Computed values

[r2SCAN+rVV10] bare amorphous InGaZnO4, Zn atom (bonded to 2 C, and to O and Zn of the surface) of intact adsorbed ZnMe2, coverage 0.86 per nm² (remark: one small patch, and a learned potential made the glass; at best metastable, as a reacted form is lower): shortest Zn-C bond distance = 1.93 Å, max. Zn-C bond distance = 2.10 Å, bond length between adsorbate Zn and surface O = 2.08 Å, Zn–Zn bond length to the surface = 2.66 Å, z − z(top heavy atom of the adsorbate-free surface) = 0.6 Å